First-principles data

MgPb3S3Se [R3m], +4.5% biaxial strain in the (0001) plane | DFT-r2SCAN | photon energy at which the absorption coefficient reaches 10 μm⁻¹: 2.226 eV | reflectance at 589 nm: 38.83 % | refractive index at a wavelength of 589 nm: 4.277 | refractive index at a wavelength of 193 nm: 1.081 | extinction coefficient at 193 nm: 1.568
SrPt2Zn3 [Cmcm] | OFR2 (remark: doubtful: it includes the strain energy of another functional's geometry) | ΔEf: -0.62 eV atom⁻¹
CS2 [Cmce], at 1 GPa | rVV10 | V/N: 22.8 Å³/atom
In2Al4As3Bi3 [P3m1] | PET-OMAD-S+D3(BJ) (machine-learned potential) | V/N: 27.9 Å³/atom
Mn3ZnGe2 [P6/mmm] | DFT-r2SCAN (remark: doubtful) | orbital contribution to the magnetic moment of the most magnetic element: 0.003 Bohr magnetons
AgHgPS2O2 [C2] | LAK (remark: doubtful: it relaxed to a cell whose proportions differ from the given one's by over 8%) | ΔEf: -0.94 eV atom⁻¹
AlRuO3 [Pm-3m] | MACE-MPA-0 (machine-learned potential) (remark: without LO-TO splitting) | highest Γ-point phonon frequency: 573 cm⁻¹
Cr2PdTe6 [P-31m] | DFT (LDA) | total magnetic moment per atom: 0.55 μB per atom
Au2Ni2In2BiSb [Pm] | PBEsol+DMFT | largest paramagnetic-state d-shell local moment at long times: 0.102 Bohr magnetons | maximum short-time (τ = 0) d-shell moment: 0.969 Bohr magnetons | quasiparticle mass renormalisation: 1.234
SrCoHgGa2 [P4/mmm] | DFT-PBEsol (remark: doubtful: two programs disagree under PBEsol) | refractive index at a wavelength of 589 nm: 4.034
SnTeS4 [P2/m], shear strain of +1.5% between the [100] and [010] directions | r2SCAN+D3(BJ) (remark: doubtful) | mh* (harmonic average over directions): 0.580 m_0
Ta4ReWTiMn [Pmm2] | DFT-PBEsol | ΔEf: -0.17 eV atom⁻¹
Ta7Ni [Im-3m], (110) biaxial strain, ε = +0.75% | EAM (force field) | V/N: 17.3 Å³/atom
YZnSb [P63/mmc] | DFT-HSE06 | D(E) averaged from about 0.4 eV below to about 0.4 eV above EF: 0.472 states/eV per atom
C2Cl4N3P [Cmcm], (010) biaxial strain, ε = +0.75% | HSE06+D3 | V/N: 20.8 Å³/atom
Co2PtSiGe [Amm2] | PET-OMat-S (machine-learned potential) | ΔEf: -0.19 eV atom⁻¹
Sr3In4O9 [R32] | DFT-PBEsol (remark: doubtful) | mh* (harmonic average over directions): 2.046 m_0
Ga6PAs5 [C2], +3% uniaxial strain along [100], other dimensions held | GLLB-SC | mh* (harmonic average over directions): 0.134 m_0
Au2AgIn2Sn [R3m], (0001) biaxial strain, ε = -3.6% | DFT (LDA) | D(E) averaged from about 0.2 eV below to about 0.2 eV above EF: 0.338 states/eV per atom
RbGaHf2O6 [P4/mmm], (110) biaxial strain, ε = +4.5% | HSE06@PBE | calculated bandgap energy: 3.03 eV
MgZnSiAl2 [I4mm], +3% uniaxial strain along [110], other dimensions held | DFT-PBEsol (remark: doubtful) | refractive index at a wavelength of 193 nm: 0.293
ZrAgZn2 [Fm-3m] | WC | calculated bandgap energy: 0.00 eV
Zr4MoN5 [R-3m] | PBEsol+DMFT | largest paramagnetic-state d-shell local moment at long times: 0.361 Bohr magnetons | maximum short-time (τ = 0) d-shell moment: 1.715 Bohr magnetons | quasiparticle mass renormalisation: 1.144
L12 PtNi3, uniaxial strain ∥ [110]: -1.5% | PBEsol+SOC | D(E) averaged from about 0.2 eV below to about 0.2 eV above EF: 1.670 states/eV per atom | largest local spin magnetic moment μ_spin: 0.630 Bohr magnetons | largest single-atom μ_orb (magnitude): 0.089 Bohr magnetons